4H-SiC, molybdenum interstitial, 4H polytype, charge +3, spin 3/2, about C3v symmetry, nucleus: Si with 4 C at 1.87 to 1.88 Å, 3.97 Å from the atom with the most spin, mean of 3 alike / r²SCAN on HSE06 geometries (remark: the ground state is unsure) / atomic spin population (Voronoi partitioning): 0.008 electrons
zinc-blende GaAs [F-43m], Zn on Ga's site next to a vacancy of As, charge +1, spin 1/2, about Cs symmetry, nucleus: As with 4 Ga at 2.45 to 2.47 Å, 2.46 Å from the atom with the most spin, mean of 2 alike / PBEsol on HSE06 geometries (remark: this charge is never the stable one; the isotropic part lacks core polarization; in a test radical the isotropic part was over 25% off the all-electron value) / A_iso(⁷⁵As): 15.9 MHz / ⁷⁵As anisotropic HFCC (A∥ − A_iso)/2: 11.3 MHz